Calculated properties

Task: estimate the r2SCAN result for K2NaAsCl6 (Fm-3m) (at 2 GPa).
Answer: me* 0.54 m_0